| crystal | space group | case | method | remark | E<sub>vac</sub> − E<sub>VBM</sub> [eV] |
|---|---|---|---|---|---|
| rubidium indium phosphide (RbInP) | C2/m | (010) surface plane, film thickness 10.4 Å | HSE06 | - | 2.83 |
| strontium calcium iodide (Sr<sub>2</sub>CaI<sub>6</sub>) | - | two-dimensional (2D) nanosheet | HISS | - | 7.94 |
| francium rubidium niobium telluride (Fr<sub>2</sub>RbNbTe<sub>4</sub>) | I-42m | (100) surface plane, film thickness 9.2 Å | BEEF-vdW | doubtful: the cells may differ in a second way, such as a distortion that only some of them made, so their differences needn't come from the stated change | 4.94 |
| K2Ag2GeSe4 | Fddd | (010) surface, 13.7 Å film | HSE06 | - | 5.72 |